Q: What does r2SCAN give for BaS₂O₇ (barium pyrosulfate) (space group P1̄) (gap: HSE06, wavelength: 589, thickness: 500)?
A: The computed E_P at the smallest direct gap is 0.01 eV.

Q: What does r²SCAN+rVV10 give for Pb2InBr5 (space group I4/mcm) (gap: HSE06, wavelength: 589, thickness: 500)?
A: The computed E_P at the smallest direct gap is 0.00 eV.

Task: estimate the r2SCAN result for ThNF (thorium nitride fluoride) (space group R3̄m) (gap: G0W0, wavelength: 589, thickness: 500).
Answer: computed E_P at the smallest direct gap 0.04 eV

Q: What does r²SCAN+rVV10 give for TlSbTe₂ (thallium antimony telluride) (space group R3̄m) (gap: HSE06, wavelength: 589, thickness: 500)?
A: The computed E_P at the smallest direct gap is 0.85 eV.

Task: estimate the r2SCAN result for RbZn₄As₃ (space group P4/mmm) (gap: HSE06, wavelength: 589, thickness: 500).
Answer: computed E_P at the smallest direct gap 0.05 eV

Q: What does r2SCAN give for Sr2NiH4 (space group C2/c) (gap: HSE06, wavelength: 480, thickness: 500)?
A: The computed E_P at the smallest direct gap is 0.11 eV.

Q: What does PBE give for Tb2O3 (space group C2/m) (gap: HSE06, wavelength: 589, thickness: 500) (remark: 4f levels left out)?
A: The computed E_P at the smallest direct gap is 0.02 eV.

Task: estimate the r2SCAN result for Cu₆TaNbS₈ (space group F4̄3m) (gap: HSE06, wavelength: 589, thickness: 500).
Answer: computed E_P at the smallest direct gap 0.00 eV

Task: estimate the r²SCAN+rVV10 result for thoreaulite (SnTa₂O₆) (gap: G0W0, wavelength: 589, thickness: 500).
Answer: computed E_P at the smallest direct gap 0.00 eV

Task: estimate the r2SCAN result for RbZnP (space group P6₃/mmc) (gap: HSE06, wavelength: 589, thickness: 500).
Answer: computed E_P at the smallest direct gap 5.00 eV

Task: estimate the r2SCAN result for BaYCuSe₃ (space group Cmcm) (gap: HSE06, wavelength: 589, thickness: 500).
Answer: computed E_P at the smallest direct gap 0.00 eV

Task: estimate the r2SCAN result for CaPt(CN)₂ (space group C2/m) (gap: HSE06, wavelength: 589, thickness: 500).
Answer: computed E_P at the smallest direct gap 1.08 eV

Q: What does r²SCAN+rVV10 give for KAg2BS3 (space group Pmmn) (gap: HSE06, wavelength: 589, thickness: 500)?
A: The computed E_P at the smallest direct gap is 0.00 eV.

Q: What does r2SCAN give for Ca3P3N7 (space group P2/c) (gap: G0W0, wavelength: 589, thickness: 500)?
A: The computed E_P at the smallest direct gap is 0.45 eV.

Task: estimate the r²SCAN+rVV10 result for BaPdF₆ (barium hexafluoropalladate) (space group R3̄m) (gap: HSE06, wavelength: 589, thickness: 500).
Answer: computed E_P at the smallest direct gap 0.00 eV

Q: What does r2SCAN give for GaAlGe2Te2 (space group R3m) (gap: HSE06, wavelength: 808, thickness: 500)?
A: The computed E_P at the smallest direct gap is 0.71 eV.